Computed values

ωB97X-D3(BJ) gives gaseous Si(OMe)2 (name: dimethoxosilicon) a ZPVE of 2.330 eV.